| formula | space group | system | measured | method | remark | E_f [eV/atom] |
|---|---|---|---|---|---|---|
| L10 NiFe | P4/mmm | - | - | r²SCAN | doubtful: it includes the strain energy of another functional's geometry | -0.10 |
| NiPdGeSi | Pm | - | - | RPBE | - | -0.32 |
| Sr₄As₂O | I4/mmm | - | - | r²SCAN | doubtful: it includes the strain energy of another functional's geometry | -1.86 |
| VNbO₄ | Imm2 | - | - | r²SCAN | doubtful: it includes the strain energy of another functional's geometry | -2.69 |
| CoSi | Pnma | - | CoSi (P213): formation enthalpy -100 kJ/mol, or -0.52 eV/atom (298 K) | MACE-MPA-0 (machine-learned potential) | - | -0.52 |
| MgSnPbBr₆ | P312 | - | - | r²SCAN | - | -1.25 |
| TiSnS₂Se₂ | P2/m | - | - | PBE+D3(BJ) | - | -0.78 |
| NiCoAl | F-43m | - | - | MACE-MPA-0 (machine-learned potential) | - | 0.05 |
| Sc4In2Al3GaN10 | Cm | - | - | PBEsol | - | -1.17 |
| magnesium metagermanate (MgGeO₃) | R32 | - | MgGeO3 (phase not stated): formation enthalpy -1208.3 kJ/mol (298 K) | RPBE+D3 | doubtful: it includes the strain energy of another functional's geometry | -2.05 |
| NaGaSe₂ | I4/mcm | - | - | PBE+D3(BJ) | doubtful: it includes the strain energy of another functional's geometry | -0.85 |
| Y₄Pt₄SnGe₃ | P-43m | - | - | PBEsol | - | -0.94 |
| SrYCoO4 | I4mm | - | - | r²SCAN+rVV10 | doubtful: it includes the strain energy of another functional's geometry | -2.79 |
| ZnSiCS | R3m | - | - | PBEsol+D3(BJ) | doubtful: it includes the strain energy of another functional's geometry | -0.21 |
| NaGeTaO₅ | C2/c | - | - | PBE | doubtful: it includes the strain energy of another functional's geometry | -2.26 |
| YScN2 | P3m1 | - | - | SevenNet-0 (machine-learned potential) | - | -1.80 |
| BiSbSeTe₂ | P2/m | - | - | PET-OMAD-S+D3(BJ) (machine-learned potential) | - | -0.24 |
| CaMg₄Y | P-6m2 | - | - | r²SCAN | doubtful: it includes the strain energy of another functional's geometry | -0.12 |
| Hf₂N₂O | Cm | - | - | r²SCAN | doubtful: it includes the strain energy of another functional's geometry | -2.48 |
| In₂H₂Cl₃F | Fmmm | - | - | PBEsol | - | -0.85 |
| TaW₃S₈ | Cm | isolated sheet, 1 layer | - | PBE+D3(BJ) | - | -0.91 |
| ordered AlAs₀.₂₅P₀.₇₅ | P-43m | - | - | PBEsol | - | -0.54 |
| GaAl₄As₄Sb | R3m | - | - | PBE | - | -0.37 |
| monoclinic gallium telluride | C2/m | isolated sheet, 1 layer | - | MACE-MPA-0+D3(BJ) (machine-learned potential) | - | -0.24 |